Computed values

TiZrTaSe<sub>6</sub> (R3), nanosheet, 1-layer | LDA (remark: doubtful) | density of states within about 0.2 eV of the Fermi level 0.475 states/eV per atom
La<sub>5</sub>RuSe<sub>4</sub> (I4/m), (100)-oriented surface, 9.5 Å thick film | r2SCAN | density of states within about 0.2 eV of the Fermi level 0.651 states/eV per atom
yttrium hexaboride (Pm-3m) | HSE06 | density of states within about 0.2 eV of the Fermi level 0.107 states/eV per atom
Ti3Sn (I4/mmm), (100) surface, 6.0 Å film | optPBE-vdW | density of states within about 0.2 eV of the Fermi level 1.435 states/eV per atom
AuBiAs (P213), (001) surface, 13.1 Å film | PBEsol+D3(BJ) | density of states within about 0.2 eV of the Fermi level 0.393 states/eV per atom
Sr<sub>6</sub>MgAg (I4/mmm) | HSE06 | density of states within about 0.2 eV of the Fermi level 0.928 states/eV per atom
Ru<sub>2</sub>Co<sub>2</sub>NiSi<sub>10</sub> (C2/m), (110)-oriented surface, 9.1 Å thick film | HSE06 | density of states within about 0.2 eV of the Fermi level 0.247 states/eV per atom
ZrRhCuIn (F-43m), (110) surface, 4.5 Å film | HSE06 | density of states within about 0.2 eV of the Fermi level 0.962 states/eV per atom
ScTiN (Pnma), (100)-oriented surface, 10.6 Å thick film | optB86b-vdW (remark: doubtful: the cells may differ in a second way, such as a distortion that only some of them made, so their differences needn't come from the stated change) | density of states within about 0.2 eV of the Fermi level 0.846 states/eV per atom
Sc<sub>2</sub>PdAg (Fm-3m), (110)-oriented surface, 4.7 Å thick film | r2SCAN+rVV10+SOC | density of states within about 0.2 eV of the Fermi level 0.929 states/eV per atom
TaMoN (P4/nmm), (110)-oriented surface, 6.5 Å thick film | r2SCAN+SOC | density of states within about 0.2 eV of the Fermi level 0.489 states/eV per atom
Ag<sub>2</sub>CuIn<sub>4</sub> (C2/m), (100)-oriented surface, 11.9 Å thick film | r2SCAN | density of states within about 0.2 eV of the Fermi level 0.338 states/eV per atom